{"formula": "Sb on a β-Ga2O3(001) substrate", "xc": "DFT-r2SCAN", "interface energy [J/m²]": 1.22}
{"formula": "CoSi(110)/Nb5Se4(100) interface", "xc": "r²SCAN+rVV10", "work of separation [J/m²]": 0.87, "shortest distance across [Å]": 2.27, "contact potential [eV]": 0.96}